Calculated properties

[r²SCAN0] Sr4Ca11CuO16 [I4/mmm]: formation energy from the elements = -2.92 eV/atom
[r²SCAN+rVV10] Sb4Te3Se3 [Pmc21, orthorhombic]: formation energy from the elements = -0.18 eV/atom
[HSE06] CoTa2O6 (cobalt tantalate) [P42/mnm, tetragonal]: formation energy from the elements = -2.66 eV/atom
[r²SCAN+rVV10] Y3MgZn4 [P4/mmm, tetragonal]: formation energy from the elements = -0.31 eV/atom
[r2SCAN] rocksalt thorium monosulfide: formation energy from the elements = -2.04 eV/atom [observed: formation enthalpy = -94.5 kcal/mol (single crystal, 298 K)]
[PBE0] CaHf(BO3)2 [R-3, rhombohedral]: formation energy from the elements = -3.08 eV/atom
[r2SCAN] Ni2Zn11 [I-43m]: formation energy from the elements = -0.17 eV/atom
[r2SCAN] HfZr4C4 [P-1, triclinic]: formation energy from the elements = -0.97 eV/atom